Simulation summary

| compound | symmetry | theory | mean atoms-in-molecules (AIM) charge on Li [e] | mean atoms-in-molecules (AIM) charge on Rh [e] | mean atoms-in-molecules (AIM) charge on O [e] |
|---|---|---|---|---|---|
| Li8Rh4O11 | P1 | r²SCAN | 0.90 | 1.35 | -1.15 |